CaF2-type NiSi₂, neutral Ni vacancy, 24-atom cell by PBE → near-Fermi-level density of states (DOS, window half-width ≈ 0.4 eV) 0.300 states/eV per atom
LiInO2 in I41/amd, (100) surface, 6.5 Å film by r²SCAN → VBM depth below vacuum 5.59 eV
TiGeC2 in P63mc, Ga substituting for Ge, 1 in 8 by LDA (remark: doubtful) → ⟨d_NN⟩ (dopant site, 4-fold coordination) 2.051 angstrom
Pt₂GeSi(010) in #26, 12.1 Å film by PBE → surface formation energy 1.59 J/m^2